Calculated properties

HSE06@PBE run on 1T-hafnium diselenide, sheet, 3-layer slab finished: VBM depth below vacuum = 5.88 eV